DFT results

According to LAK + Boltzmann transport with a constant relaxation time, BaRu3Sn6 (Cmcm) (r2SCAN structure, axes c < a < b) (remark: the same calculation in r2SCAN missed its lab check on Hall coefficients for a constant mean free path; so anisotropic that a polycrystal's value can lie far from the mean) has a normal Hall coefficient at 295 K (low field along a, negative for n-type conduction) of -20.7 ×10⁻¹⁰ m³/C, an ordinary Hall coefficient R0 at 295 K in a weak field parallel to b (negative for electron-like carriers) of 9.44 ×10⁻¹⁰ m³/C, an ordinary weak-field Hall coefficient at 295 K with the field along the c axis (negative for electron-like carriers) of 28.0 ×10⁻¹⁰ m³/C and an orientation-averaged normal Hall coefficient at 295 K (low field, negative for n-type conduction) of 5.60 ×10⁻¹⁰ m³/C.
At the LAK + Boltzmann transport with a constant relaxation time level, MgZn2-type HfAl2 (geometry optimized at the r²SCAN level) (remark: the same calculation in r2SCAN missed its lab check on Hall coefficients for a constant mean free path; a component's sign depends on the scattering that is assumed) shows a normal Hall coefficient at 295 K (low field along a, negative for n-type conduction) of 15.8 ×10⁻¹⁰ m³/C, an ordinary weak-field Hall coefficient at 295 K with the field along the c axis (negative for electron-like carriers) of -11.8 ×10⁻¹⁰ m³/C and an orientation-averaged normal Hall coefficient at 295 K (low field, negative for n-type conduction) of 6.58 ×10⁻¹⁰ m³/C.
At the HSE06 + Boltzmann transport with a constant mean free path level, Zr5InPb3 (P6_3/mcm, hexagonal) (geometry optimized at the r²SCAN level) (remark: the same calculation in r2SCAN missed its lab check; so anisotropic that a polycrystal's value can lie far from the mean) shows a normal Hall coefficient at 295 K (low field along a, negative for n-type conduction) of -1.89 ×10⁻¹⁰ m³/C, an ordinary weak-field Hall coefficient at 295 K with the field along the c axis (negative for electron-like carriers) of -9.47 ×10⁻¹⁰ m³/C and an orientation-averaged normal Hall coefficient at 295 K (low field, negative for n-type conduction) of -4.42 ×10⁻¹⁰ m³/C.
At the RPBE + Boltzmann transport with electron-phonon scattering level, LaNi2Si (R-3m, rhombohedral) (remark: the same calculation in r2SCAN missed its lab check on Hall coefficients for a constant mean free path; so anisotropic that a polycrystal's value can lie far from the mean) shows a normal Hall coefficient at 295 K (low field along a, negative for n-type conduction) of 2.33 ×10⁻¹⁰ m³/C, an ordinary weak-field Hall coefficient at 295 K with the field along the c axis (negative for electron-like carriers) of 2.63 ×10⁻¹⁰ m³/C, an orientation-averaged normal Hall coefficient at 295 K (low field, negative for n-type conduction) of 2.43 ×10⁻¹⁰ m³/C and a Hall mobility μH limited by electron-phonon scattering (T = 295 K, from orientationally averaged quantities) of 13 cm² V⁻¹ s⁻¹.
At the r²SCAN + Boltzmann transport with a constant mean free path level, HfMo2 (P6_3/mmc, hexagonal) (geometry optimized at the r²SCAN level) (remark: this method missed its lab check; the bands' parts of the mean Hall coefficient nearly cancel, so unequal scattering could change even its sign) shows a normal Hall coefficient at 295 K (low field along a, negative for n-type conduction) of -2.13 ×10⁻¹⁰ m³/C, an ordinary weak-field Hall coefficient at 295 K with the field along the c axis (negative for electron-like carriers) of 5.44 ×10⁻¹⁰ m³/C and an orientation-averaged normal Hall coefficient at 295 K (low field, negative for n-type conduction) of 0.389 ×10⁻¹⁰ m³/C.
According to r²SCAN + SOC + Boltzmann transport with a constant relaxation time, Pd5CdP (P4/mmm, tetragonal) (geometry optimized at the r²SCAN level) (remark: the same calculation in r2SCAN missed its lab check on Hall coefficients for a constant mean free path; the mean Hall coefficient's sign depends on the scattering that is assumed) has a normal Hall coefficient at 295 K (low field along a, negative for n-type conduction) of 0.742 ×10⁻¹⁰ m³/C, an ordinary weak-field Hall coefficient at 295 K with the field along the c axis (negative for electron-like carriers) of -2.40 ×10⁻¹⁰ m³/C and an orientation-averaged normal Hall coefficient at 295 K (low field, negative for n-type conduction) of -0.305 ×10⁻¹⁰ m³/C.
At the PBEsol + Boltzmann transport with a constant mean free path level, Ca2Pd2Ge (Fdd2) (r2SCAN structure, axes c < a < b) (remark: the same calculation in r2SCAN missed its lab check; the mean Hall coefficient's sign depends on the scattering that is assumed; so anisotropic that a polycrystal's value can lie far from the mean) shows a normal Hall coefficient at 295 K (low field along a, negative for n-type conduction) of -39.1 ×10⁻¹⁰ m³/C, an ordinary Hall coefficient R0 at 295 K in a weak field parallel to b (negative for electron-like carriers) of -20.0 ×10⁻¹⁰ m³/C, an ordinary weak-field Hall coefficient at 295 K with the field along the c axis (negative for electron-like carriers) of -6.70 ×10⁻¹⁰ m³/C and an orientation-averaged normal Hall coefficient at 295 K (low field, negative for n-type conduction) of -21.9 ×10⁻¹⁰ m³/C.
According to LAK + Boltzmann transport with a constant mean free path, YMgGa (P-62m, hexagonal) (geometry optimized at the r²SCAN level) (remark: the same calculation in r2SCAN missed its lab check; the mean Hall coefficient's sign depends on the scattering that is assumed; so anisotropic that a polycrystal's value can lie far from the mean) has a normal Hall coefficient at 295 K (low field along a, negative for n-type conduction) of -64.3 ×10⁻¹⁰ m³/C, an ordinary weak-field Hall coefficient at 295 K with the field along the c axis (negative for electron-like carriers) of 69.0 ×10⁻¹⁰ m³/C and an orientation-averaged normal Hall coefficient at 295 K (low field, negative for n-type conduction) of -19.9 ×10⁻¹⁰ m³/C.
According to r²SCAN + SOC + Boltzmann transport with a constant relaxation time, Rh5Ge3 (Pbam, orthorhombic) (relaxed using the r2SCAN functional, c the shortest axis and b the longest) (remark: the same calculation in r2SCAN missed its lab check on Hall coefficients for a constant mean free path; a component's sign depends on the scattering that is assumed) has a normal Hall coefficient at 295 K (low field along a, negative for n-type conduction) of 0.274 ×10⁻¹⁰ m³/C, an ordinary Hall coefficient R0 at 295 K in a weak field parallel to b (negative for electron-like carriers) of 2.05 ×10⁻¹⁰ m³/C, an ordinary weak-field Hall coefficient at 295 K with the field along the c axis (negative for electron-like carriers) of -0.110 ×10⁻¹⁰ m³/C and an orientation-averaged normal Hall coefficient at 295 K (low field, negative for n-type conduction) of 0.738 ×10⁻¹⁰ m³/C.
At the r²SCAN + SOC + Boltzmann transport with a constant relaxation time level, ZrAl3-type Pd3In (I4/mmm) (r2SCAN structure) (remark: the same calculation in r2SCAN missed its lab check on Hall coefficients for a constant mean free path) shows a normal Hall coefficient at 295 K (low field along a, negative for n-type conduction) of 11.2 ×10⁻¹⁰ m³/C, an ordinary weak-field Hall coefficient at 295 K with the field along the c axis (negative for electron-like carriers) of 2.19 ×10⁻¹⁰ m³/C and an orientation-averaged normal Hall coefficient at 295 K (low field, negative for n-type conduction) of 8.17 ×10⁻¹⁰ m³/C.
At the r²SCAN + SOC + Boltzmann transport with a constant mean free path level, HgTaS2 (R-3m, rhombohedral) (geometry optimized at the r²SCAN level) (remark: the same calculation in r2SCAN missed its lab check; without dispersion, so weakly bound layers or chains may lie too far apart; the lattice has imaginary phonons at 295 K in one or more functionals; so anisotropic that a polycrystal's value can lie far from the mean) shows a normal Hall coefficient at 295 K (low field along a, negative for n-type conduction) of -2.47 ×10⁻¹⁰ m³/C, an ordinary weak-field Hall coefficient at 295 K with the field along the c axis (negative for electron-like carriers) of -3.31 ×10⁻¹⁰ m³/C and an orientation-averaged normal Hall coefficient at 295 K (low field, negative for n-type conduction) of -2.75 ×10⁻¹⁰ m³/C.
At the HSE06 + Boltzmann transport with a constant mean free path level, orthorhombic PtSi (at the r2SCAN equilibrium geometry, lattice constants ordered b < a < c) (remark: the same calculation in r2SCAN missed its lab check; the lattice has imaginary phonons at 295 K in one or more functionals; the mean Hall coefficient's sign depends on the scattering that is assumed) shows a normal Hall coefficient at 295 K (low field along a, negative for n-type conduction) of 1.22 ×10⁻¹⁰ m³/C, an ordinary Hall coefficient R0 at 295 K in a weak field parallel to b (negative for electron-like carriers) of -4.34 ×10⁻¹⁰ m³/C, an ordinary weak-field Hall coefficient at 295 K with the field along the c axis (negative for electron-like carriers) of 0.643 ×10⁻¹⁰ m³/C and an orientation-averaged normal Hall coefficient at 295 K (low field, negative for n-type conduction) of -0.825 ×10⁻¹⁰ m³/C.
According to HSE06 + Boltzmann transport with a constant mean free path, MgNi6Si6 (P6/mmm, hexagonal) (geometry optimized at the r²SCAN level) (remark: the same calculation in r2SCAN missed its lab check; a component's sign depends on the scattering that is assumed; so anisotropic that a polycrystal's value can lie far from the mean) has a normal Hall coefficient at 295 K (low field along a, negative for n-type conduction) of -1.74 ×10⁻¹⁰ m³/C, an ordinary weak-field Hall coefficient at 295 K with the field along the c axis (negative for electron-like carriers) of -5.47 ×10⁻¹⁰ m³/C and an orientation-averaged normal Hall coefficient at 295 K (low field, negative for n-type conduction) of -2.98 ×10⁻¹⁰ m³/C.
At the HSE06 + Boltzmann transport with a constant relaxation time level, LuAgSn (P-62m) (r2SCAN structure) (remark: the same calculation in r2SCAN missed its lab check on Hall coefficients for a constant mean free path; so anisotropic that a polycrystal's value can lie far from the mean) shows a normal Hall coefficient at 295 K (low field along a, negative for n-type conduction) of -23.4 ×10⁻¹⁰ m³/C, an ordinary weak-field Hall coefficient at 295 K with the field along the c axis (negative for electron-like carriers) of 88.8 ×10⁻¹⁰ m³/C and an orientation-averaged normal Hall coefficient at 295 K (low field, negative for n-type conduction) of 14.0 ×10⁻¹⁰ m³/C.
At the PBEsol + Boltzmann transport with a constant relaxation time level, IrSn4 (I41/acd) (r2SCAN structure) (remark: the same calculation in r2SCAN missed its lab check on Hall coefficients for a constant mean free path) shows a normal Hall coefficient at 295 K (low field along a, negative for n-type conduction) of 7.38 ×10⁻¹⁰ m³/C, an ordinary weak-field Hall coefficient at 295 K with the field along the c axis (negative for electron-like carriers) of 7.43 ×10⁻¹⁰ m³/C and an orientation-averaged normal Hall coefficient at 295 K (low field, negative for n-type conduction) of 7.39 ×10⁻¹⁰ m³/C.